- interstitial C near the interface of SiO2 on the polar faces of 4H-SiC (model 3), 5.4 Å into the 4H-SiC from interface 2, the C face, (000-1), of 4H-SiC against SiO2, bonded to 1 C + 2 Si at charge +2, bonded to 4 Si at charge -2: TASK (remark: one site in one model; shallow levels aren't counted; the defect moves or rebonds away from this site; its depth differs with its charge) trap charge state in equilibrium with EF at Ev of 4H-SiC 2 e, lowest-formation-energy charge state at the 4H-SiC conduction band minimum -2 e